First-principles data

W(110)/w-AlN(0001)/W(110) capacitor in short circuit, 8 cation planes thick, bcc W strained to fit the film, abrupt single-domain model, polarized from bottom to top, with one N vacancy in the layer of cation plane 5 from the bottom, one per 42 Å², neutral cell / LDA on r²SCAN+rVV10 geometries (remark: not checked against measurements) / vacancy formation energy (relative to N2 at 0 K, uncorrected) 5.83 eV
short-circuited TiN(111)/Hf0.5Zr0.5O2(001)/TiN(111) capacitor with a polar Pca2_1 film and Ti-terminated electrodes, 8 cation planes thick, ordered alloy, rock-salt TiN strained to fit the film, abrupt single-domain model, polarization counted from cubic fluorite, polarized from bottom to top, with one O vacancy between cation planes 2 and 3 from the bottom, on a site that is fourfold in the bulk, one per 79 Å², neutral cell / RPBE on r²SCAN+rVV10 geometries (remark: not checked against measurements; the film became distorted at an interface) / vacancy formation energy (relative to O2 at 0 K, uncorrected) 5.51 eV
Al(111)/w-AlN(0001)/Al(111) capacitor in short circuit, 8 cation planes thick, fcc Al strained to fit the film, abrupt single-domain model, polarized from bottom to top, with one N vacancy in the layer of cation plane 5 from the bottom, one per 58 Å², neutral cell / r²SCAN+rVV10 (remark: not checked against measurements; an electrode reconstructed) / vacancy formation energy (relative to N2 at 0 K, uncorrected) 6.02 eV / number of electrons that the defect gives the bottom electrode's own atoms (Bader) 0.26 / number of electrons that the defect gives the top electrode's own atoms (Bader) -0.13
short-circuited metal-ferroelectric-metal capacitor with (001)-oriented Pca21 Hf0.5Zr0.5O2 and CoAl(110) electrodes, 8 cation planes thick, ordered alloy, CsCl-type CoAl strained to fit the film, abrupt single-domain model, polarization counted from cubic fluorite, polarized from bottom to top, with one O vacancy in the outermost layer at the bottom interface, one per 79 Å², neutral cell / LDA on r²SCAN+rVV10 geometries (remark: not checked against measurements; the electrode is strained by up to 6.9%) / vacancy formation energy (relative to O2 at 0 K, uncorrected) 4.28 eV
Pt(111)/w-Al0.67Sc0.33N(0001)/Pt(111) capacitor in short circuit, 8 cation planes thick, ordered alloy with zigzag chains of the rarer cation, fcc Pt strained to fit the film, abrupt single-domain model, polarized from bottom to top, with one N vacancy in the layer of cation plane 4 from the bottom, one per 55 Å², neutral cell / PBEsol on r²SCAN+rVV10 geometries (remark: not checked against measurements) / vacancy formation energy (relative to N2 at 0 K, uncorrected) 3.66 eV
Pt(111)/Pca2_1-Hf0.5Zr0.5O2(111)/Pt(111) junction in short circuit, 6 cation planes thick, ordered alloy, fcc Pt strained to fit the film, abrupt single-domain model, polarization counted from cubic fluorite, polarized from bottom to top, with one O vacancy just above cation plane 5 from the bottom (by its place in the cubic fluorite), on a site that is threefold in the bulk, one per 45 Å², neutral cell / LDA on r²SCAN+rVV10 geometries (remark: not checked against measurements; an electrode reconstructed; the vacancy moved to another sort of site, and these values are for that one) / vacancy formation energy (relative to O2 at 0 K, uncorrected) 3.36 eV